First-principles data

Compound; Symmetry; Case; Theory; Remark; Result
Ru(0001) surface covered by disordered RuO2 with 3.8 OH/nm² (Ru native-oxide model); -; reaction H2 → H* + H*, 1.57 nm² supercell; rev-vdW-DF2//r2SCAN+rVV10; "not checked against measurements; its electronic state is in doubt; one patch of a glass that a learned potential made"; reaction energy (from the separated reactants to the adsorbed products) -0.51 eV
single gas-phase pair of neutral Sr and Ag atoms; -; lowest state identified, atoms colliding head-on, vs. initial relative kinetic energy; scalar-relativistic Hartree-Fock; not checked against measurements; "distance of closest approach (at 1000 eV) 0.678 Å; distance of closest approach (at 3000 eV) 0.4781 Å"
surface-hydroxylated α-Al2O3(0001) with bridge-bonded OH at an areal density of 15.3 nm⁻²; -; "band of the O-H stretch of OH bonded to two Al (the lower in wavenumber of 2 such; 2 modes per cell) at the reacting site before the step O-H* + HfCl4 → O-HfCl3* + HCl, cell area 1.4 nm²"; GGA-PBEsol; "not checked against measurements; rough, from few k-points"; infrared intensity (per cell, summed over both in-plane directions) 53 km/mol
chlorinated monoclinic HfO2(-111), with 9.2 Cl per nm²; -; ligand transfer Cl* + Al(CH3)3 → CH3* + AlCl(CH3)2, which hands CH3 to a top Hf atom (originally bonded to 4 O and 3 Cl), 1.31 nm² cell; transition-state theory on rev-vdW-DF2//r2SCAN+rVV10; "r2SCAN+rVV10 missed its lab check on barriers; a lower path may exist; includes the strain of a crowded layer"; "log10 of the rate of crossing the barrier in s⁻¹ (from the gas at 1 Torr, per free site, 150 °C) -11.6; log10 of the rate of crossing the barrier in s⁻¹ (from the gas at 1 Torr, per free site, 250 °C) -9.6; log10 of the rate of crossing the barrier in s⁻¹ (from the gas at 1 Torr, per free site, 350 °C) -8.2; log10 of the rate constant of crossing the barrier in s⁻¹ (from the adsorbed state, 150 °C) -4.8; log10 of the rate constant of crossing the barrier in s⁻¹ (from the adsorbed state, 250 °C) -1.8; log10 of the rate constant of crossing the barrier in s⁻¹ (from the adsorbed state, 350 °C) 0.2"
single boron solute atom on a substitutional site 0.3 Å below the (10-11) surface of ruthenium; -; -; r2SCAN+rVV10 on rescaled rev-vdW-DF2 geometries; the same calculation in rev-vdW-DF2 missed its lab check on pure metals; "substitution energy (B taken from gaseous BH3 minus 3/2 H2, Ru returned to solid Ru) -0.69 eV; segregation energy (from the like site 4.4 Å deep, negative if this site is favored) -1.66 eV"
NH3(a) + Cl(a) → NH2(a) + HCl(a) on tetragonal MoSi2(112) (Si-terminated); -; -; r2SCAN+rVV10//rev-vdW-DF2; "the same calculation in rev-vdW-DF2 missed its lab check; a lower minimum lies just before the saddle"; activation barrier from the separately adsorbed reactants 1.33 eV
the gas-phase dissociation SiI(NMe2)2⁻ → Si(NMe2)2 + I⁻; -; -; ωB97M-V//ωB97X-D3(BJ); not checked against measurements; dissociation energy at 0 K 0.52 eV
HF2⁻ attack on Si(SiH3)3-H (a cluster representing silicon) with Si–H cleavage in water; -; with 3 extra explicit water molecules and 1 M etchant, via an associative route; B3LYP-D4/C-PCM; this method missed its lab check; Gibbs energy rise at 25 °C (between the two points that set ωB97M-V's barrier) 99.1 kJ/mol
isolated Mn atom on substrate-free 1H-MoTe2 single layer with a through-thickness Te divacancy, one Te atom missing from each face at the same lateral site; -; at its adsorption site; r2SCAN+rVV10; this method missed its lab check; distance from the sheet's mid-plane 1.95 Å
formation of HF* and H* from H2* and F* on the Si-terminated PtSi (011) facet in the b < a < c cell setting; -; -; harmonic transition-state theory on rev-vdW-DF2; this method missed its lab check on barriers; "log10 of the forward rate constant in s⁻¹ (200 °C, per site at unit coverages) -7.3; log10 of the forward rate constant in s⁻¹ (300 °C, per site at unit coverages) -4.4; log10 of the forward rate constant in s⁻¹ (400 °C, per site at unit coverages) -2.3; log10 of the backward rate constant in s⁻¹ (300 °C, per site at unit coverages) 6.3"
IrF6(g) + 4 Al(CH3)3(g) → IrAl(s) + 3 Al(CH3)F2(g) + 9 CH3(g); -; -; CCSD(T) with measured sublimation enthalpies and rev-vdW-DF2's formation energy of the solid; -; reaction enthalpy at 298 K -2.98 eV
the gas-phase dissociative ionization e⁻ + MgCl(OEt) → Mg(OEt)⁺ + Cl + 2 e⁻; -; -; PBE0-D3(BJ)//ωB97X-D3(BJ); not checked against measurements; thermochemical threshold energy at 0 K 12.02 eV
gas-phase dissociation CpH → C5H5 (SMILES [C]1=CCC=C1) + H; -; parent molecule: cyclopentadiene; r2SCAN-D4//ωB97X-D3(BJ); not checked against measurements; bond dissociation energy at 0 K 4.71 eV
orthorhombic Au3Zr; No. 59; a < b setting; r2SCAN + Boltzmann transport; this method missed its lab check; "phonon-limited resistivity at 673 K (along a) 74.3 μΩ cm; phonon-limited resistivity at 673 K (along b) 45.9 μΩ cm; phonon-limited resistivity at 673 K (along c) 95.1 μΩ cm; phonon-limited resistivity at 673 K (averaged over directions) 65.5 μΩ cm"
gaseous Rh(NO); -; name: nitrosylrhodium; B2GP-PLYP-D3(BJ)//ωB97X-D3(BJ); "not checked against measurements; spin-contaminated"; "adiabatic electron affinity 0.42 eV; anion vertical detachment energy 0.60 eV"
rutile GeO2; No. 136; Ge-site vacancy (V_Ge), charge -2, spin 1, about Ci symmetry, nucleus: O with 3 Ge at 1.88 to 1.93 Å, 2.48 Å from the atom with the most spin, mean of 2 alike; PBEsol on HSE06 geometries; -; "isotropic ¹⁷O hyperfine coupling a -4.58 MHz; axial ¹⁷O hyperfine coupling b (A∥ = a + 2b) -7.78 MHz; quadrupole coupling eQVzz/h of ¹⁷O 6.36 MHz; net spin on the atom (in its Voronoi cell) 0.092 electrons"
a shorted capacitor of polar (Pca21) Hf0.5Zr0.5O2 (001) between Ti-ended TiN(111) electrodes; -; 8 cation planes thick, ordered alloy, rock-salt TiN strained to fit the film, abrupt single-domain model, polarization counted from cubic fluorite, with 1/6 O removed for each outermost cation at its top interface; RPBE on r2SCAN+rVV10 geometries; not checked against measurements; energy difference between the polarities (polarized up minus down) 0.08 J/m²
gaseous Si(NMe2)(OH); -; name: (dimethylamido)(hydroxo)silicon; ωB97X-D3(BJ); -; "Hirshfeld charge on the Si atom 0.22 e; Hirshfeld charge on the dimethylamido ligand -0.07 e; Hirshfeld charge on the hydroxo ligand -0.15 e"
otherwise H-terminated Si(001)-(2×1); -; "reaction SnH3* → SnH* + H2(g) (elimination from an adsorbed fragment; the group's H leaves with one of its own H atoms) at the two atoms of one dimer (Ge-SnH3 and Ge-H), 2.36 nm² surface cell"; ωB97M-V//r2SCAN+rVV10 with a CCSD(T) cluster correction; "not checked against measurements; the surface rearranged as it relaxed"; "reaction energy (to the separated products) 0.67 eV; reaction energy (to the adsorbed products, before desorption) 0.54 eV; desorption energy of the gaseous product 0.14 eV"
amorphous In-Ga mixed oxide with a molar In-to-Ga ratio of 1:5; -; "Ga atom (bonded to 4 O; 3.93 Å from the defect) at an O vacancy holding two H (charge 0; as two H on metals; the missing O was bonded to 3 Ga; nearest metals Ga at 2.0 Å, Ga at 2.0 Å, Ga at 2.5 Å, Ga at 3.2 Å and Ga at 3.6 Å)"; HSE06 on r2SCAN geometries; "such values missed their lab check; a learned potential made the glass"; quadrupole coupling C_Q of ⁷¹Ga -14.4 MHz
WF6/α-quartz SiO2(0001) (bare, Si–O–Si-terminated); -; molecular adsorption, coverage 0.70 nm⁻²; r2SCAN+rVV10; -; "deformation energy of the surface 0.00 eV; deformation energy of the adsorbate 0.00 eV; interaction energy of the deformed adsorbate and surface -0.29 eV; nonlocal dispersion term of the adsorption energy -0.20 eV"
gaseous TaEtCl2⁺; -; doublet, rearranged, cation of: dichloro(ethyl)tantalum; ωB97X-D3(BJ); -; "shortest Ta-C distance 2.081 Å; shortest Ta-Cl distance 2.216 Å"
h-BN; -; N-site vacancy (V_N), at the measured lattice, charge 0, spin 1/2, about Cs symmetry, nucleus: B with 2 N at 1.46 to 1.48 Å, 2.42 Å from the atom with the most spin, mean of 2 alike; r2SCAN on HSE06 geometries; -; "quadrupole coupling eQVzz/h of ¹¹B 2.70 MHz; net spin on the atom (in its Voronoi cell) 0.179 electrons"
C2H5(ads) → CH3CH(ads) + H(ads) on Si-terminated IrSi(011) (axes b < a < c); -; -; harmonic transition-state theory on rev-vdW-DF2; this method missed its lab check on barriers; "log10 of the forward rate constant in s⁻¹ (200 °C) 2.6; log10 of the forward rate constant in s⁻¹ (300 °C) 4.3; log10 of the forward rate constant in s⁻¹ (400 °C) 5.5; log10 of the backward rate constant in s⁻¹ (300 °C, per site at unit coverages) 8.5"